Simulation summary

crystal & system & method & remark & relative enthalpy ΔH vs. the P6/mmm polymorph [meV atom⁻¹] \\
\hline
α-titanium & pressure: 2 GPa & AM05 & doubtful: it includes the strain energy of another functional's geometry & 17.94 \\